Calculated properties

| Formula | Space group | Theory | Result |
|---|---|---|---|
| tetragonal Ta-Mo compound Ta2Mo5 | I4/mmm | SevenNet-l3i5 (machine-learned potential) | bulk modulus 248 GPa |
| Pt2Pd2Fe5 | C2/m | PBEsol | average nearest-neighbor distance at the 12-coordinate Fe site 2.627 angstrom |